Simulation summary

Task: estimate the HSE result for the trigonal Pb3Se2Te (11-20) surface (space group No. 164) (film 4.4 angstroms in thickness).
Answer: valence band maximum below the vacuum level 5.2 eV

Q: What does HISS give for the orthorhombic Ta6RhPt5 (0 0 1) surface (space group No. 71) (film 11.8 angstroms in thickness)?
A: The mean density of states in a window of roughly ±0.2 eV centred on E_F is 0.629 states/eV per atom.

Task: estimate the GGA-PBEsol result for tetragonal FrLiZnPo2 (space group No. 119).
Answer: bulk modulus K 21 GPa

Q: What does GGA-PBEsol give for a (100) film of Rh2InSn (thickness ≈ 9 Å, indexed as {110} in the underlying cubic cell, Fe substituted for the outermost In)?
A: The mean density of states in a window of roughly ±0.2 eV centred on E_F is 0.695 states/eV per atom, the spin polarization near the Fermi level is -37.82 % and the highest spin magnetic moment among all atomic sites is 3.270 Bohr magnetons.

Task: estimate the GGA-PBEsol result for tetragonal Cd4AsSe2I (space group No. 121).
Answer: single-crystal elastic constant C33 56.50 GPa, single-crystal elastic constant C44 17.52 GPa, Poisson's ratio from the Hill-averaged bulk and shear moduli 0.366, polycrystalline longitudinal sound velocity 3.298 km/s, polycrystalline shear wave velocity 1.517 km/s and Debye characteristic temperature from elastic data 163.3 K

Q: What does PET-OMAD-S (machine-learned potential) give for Zr substituting for Ti (site 1 of 5) in Ti5Ta3N4 (space group P4mm) (1 in 20)?
A: The substitutional energy is 0.4 eV.

Q: What does r²SCAN give for the point defect Ag_{Zn} (site 3 of 3) in monoclinic Zn3Mo2O9 (space group No. 11) (1 of 6 replaced)?
A: The total spin moment m_s of the cell is 1 Bohr magnetons and the highest spin magnetic moment among all atomic sites is 0.482 Bohr magnetons.

Q: What does PET-OMAD-S (machine-learned potential) give for monoclinic Sr2LaAl2Ge4 (space group No. 12)?
A: The formation energy from the elements is -0.6 eV atom⁻¹.

Task: estimate the optB88-vdW result for In substituting for Zr in Zr2Sn2PtS10 (space group P-3m1) (1 in 6) (remark: doubtful: it includes the strain energy of another functional's geometry).
Answer: substitutional energy 4.6 eV

Task: estimate the HSE result for the monoclinic RhNbO4 (0 0 1) surface (space group No. 13) (film 7.7 angstroms in thickness).
Answer: calculated bandgap 1.6 eV

Q: What does r²SCAN give for the point defect Ge_{Sn} in cubic Rh7Sn (space group No. 225) (1 of 4 replaced)?
A: The mean density of states in a window of roughly ±0.4 eV centred on E_F is 1.033 states/eV per atom.

Task: estimate the PET-OMat-S (machine-learned potential) result for a neutral As-on-In antisite (site 4 of 4) in In6PAs5 (space group R3) (48-atom cell, from the pure elements).
Answer: formation energy 1.4 eV

Task: estimate the MACE-MPA-0 (machine-learned potential) result for monoclinic Sc6Pt4AlGa (space group No. 12).
Answer: Voigt–Reuss–Hill shear modulus 39.46 GPa, E_VRH 105.7 GPa, highest Γ-point phonon frequency of the simulation cell 341.1 1/cm, mixing energy relative to Sc3Pt2Al and Sc3Pt2Ga in the Immm structure 1.841 meV per atom, Poisson's ratio from the Hill-averaged bulk and shear moduli 0.339 and polycrystalline longitudinal sound velocity 4.418 km/s

Task: estimate the HISS result for the tetragonal LaYBi (1 0 0) surface (space group No. 129) (film 9.2 angstroms in thickness) (remark: doubtful: it includes the strain energy of another functional's geometry).
Answer: surface formation energy 1.0 J m-2

Q: What does LDA give for orthorhombic AuAg2InSn (space group No. 42) (remark: doubtful: it includes the strain energy of another functional's geometry)?
A: The mixing energy relative to AuAg2In2 and AuAg2Sn2 in the I4mm structure is 20.17 meV per atom.

Task: estimate the HSE result for the point defect Nb_{In} in hexagonal InGaS3 (space group No. 169) (1 of 6 replaced).
Answer: substitutional energy -0.1 eV

Task: estimate the PET-OMat-S (machine-learned potential) result for the tetragonal HfTiCu (1 1 0) surface (space group No. 107) (film 8.6 angstroms in thickness).
Answer: surface formation energy 1.8 J m-2

Task: estimate the HSE result for rhombohedral ScAl2CNO (space group No. 166).
Answer: calculated largest spacing between adjacent energy levels near the Fermi level 1.111 eV and calculated occupied-unoccupied gap 1.111 eV

Q: What does r2SCAN+D3(BJ) give for Nb substituting for Sb (3-fold site) in Sb2AsS2 (space group C2/m) (1 in 12)?
A: The substitutional energy is 0.8 eV.

Q: What does LDA give for a sheet of monoclinic ZrTiI4 (space group No. 8) (1L)?
A: The valence band maximum below the vacuum level is 4.1 eV.

Task: estimate the r2SCAN+D3(BJ) result for the monoclinic K2CaSn2S4 (1 0 0) surface (space group No. 12) (film 6.5 angstroms in thickness).
Answer: valence band maximum below the vacuum level 4.4 eV

Q: What does r²SCAN give for the point defect Al_{Fe} in monoclinic FeB2O4 (space group No. 15) (1 of 4 replaced) (remark: not the ground state)?
A: The unit-cell edge length a is 9.526 Å, the b is 5.486 Å, the c lattice constant is 4.420 Å, the mean dopant-site bond length (CN = 6) is 2.047 Å and the change in cell volume per atom is -1.429 %.

Task: estimate the r²SCAN result for the point defect H_{i}⁰ in tetragonal GeSi2 (space group No. 141) (germanium-rich, 30 atoms/cell).
Answer: formation energy 1.7 eV

Task: estimate the MACE-MPA-0 (machine-learned potential) result for tetragonal Sc4ZrPd5 (space group No. 123).
Answer: Voigt–Reuss–Hill shear modulus 29.71 GPa, E_VRH 81.41 GPa, single-crystal elastic constant C11 128.2 GPa, single-crystal elastic constant C12 83.93 GPa, single-crystal elastic constant C13 95.25 GPa and single-crystal elastic constant C33 139.2 GPa

Task: estimate the HSE result for the rhombohedral CuInS2 (11-20) surface (space group No. 160) (film 7.8 angstroms in thickness).
Answer: calculated bandgap 1.3 eV
As measured, bulk CuInS2 (chalcopyrite, I-42d) has a band gap of 1.5 eV (298 K).

Task: estimate the PET-OMat-S (machine-learned potential) result for the point defect H_{i}⁰ in tetragonal SrVNiAs2 (space group No. 119) (25 atoms per supercell, pure elements as reference).
Answer: formation energy 0.3 eV

Q: What does GGA-PBEsol give for the tetragonal YSc8 (1 1 0) surface (space group No. 139) (film 20.7 angstroms in thickness)?
A: The surface formation energy is 1.3 J m-2.

Q: What does PBEsol+D3 give for trigonal AlGaSi2O6 (space group No. 157)?
A: The directionally averaged hole effective mass (harmonic mean) is 0.693 m_0.

Task: estimate the r²SCAN result for the rhombohedral Sc2Zr3Zn2 (11-20) surface (space group No. 160) (film 7.2 angstroms in thickness).
Answer: mean nearest-neighbour (NN) spacing 2.808 Å, distance between the top and bottom atomic planes of the slab 5.112 Å and shortest nearest-neighbor distance 2.702 Å

Task: estimate the r²SCAN result for Ni4AuAgIn6 (space group P2/m).
Answer: unit-cell edge length a 5.317 Å, b 8.975 Å and c lattice constant 5.420 Å

Task: estimate the GGA-PBEsol result for Be2HgZn3S6 (space group C2).
Answer: bulk modulus K 80 GPa

Q: What does HSE give for the point defect Va_{I}⁰ (site 4 of 4) in monoclinic TlAlI4 (space group No. 14) (supercell size: 24 atoms)?
A: The mean radial shift ⟨Δr⟩ of the defect's first neighbours (negative if inward) is -0.222 Å and the maximum atomic displacement in the host lattice is 0.895 Å.